Formula & Space group & System & Functional & Remark & Result \\
\hline
HfTi$_2$S$_5$Se & P3m1, #156 & - & PBE+D3(BJ) & doubtful & DOS within ~0.2 eV of E$_F$ 0.120 states/eV per atom \\
FeCoNi & Imm2 & +1.5% uniaxial strain along [010] & DFT (PBE) & - & DOS within ~0.2 eV of E$_F$ 0.998 states/eV per atom; average electron speed at the Fermi level 2.704 10⁵ m/s; spin polarization near E$_F$ -66.86 %; max. atomic spin moment m$_s$ 2.314 μB \\
CdYPd & P-62m, #189 & - & LDA (VWN) & - & DOS within ~0.2 eV of E$_F$ 0.735 states/eV per atom \\
Nb$_3$Mo$_3$Al$_2$ & Pmm2, #25 & +0.8% [100] uniaxial strain & DFT (r2SCAN) & - & DOS within ~0.2 eV of E$_F$ 0.883 states/eV per atom; elastic strain energy 0.801 meV atom⁻¹; stress along the uniaxial loading direction (positive for tension) 2.130 GPa \\
TaMn3Zn4 & Cmmm & -0.75% biaxial strain in the (100) plane & DFT (PBEsol) & - & DOS within ~0.2 eV of E$_F$ 0.654 states/eV per atom; spin polarization near E$_F$ -12.66 %; max. atomic spin moment m$_s$ 2.875 μB; elastic strain energy 0.469 meV atom⁻¹; mean in-plane stress (negative in compression) -0.725 GPa \\
VW$_4$C$_5$ & P-6m2, #187 & - & DFT (r2SCAN) & - & DOS within ~0.2 eV of E$_F$ 0.290 states/eV per atom \\
CuRhP & P-62m, #189 & - & r²SCAN+rVV10 & - & DOS within ~0.2 eV of E$_F$ 0.602 states/eV per atom \\
HfZr$_3$N$_4$ & C2/m, #12 & - & DFT (r2SCAN) & - & DOS within ~0.2 eV of E$_F$ 0.311 states/eV per atom \\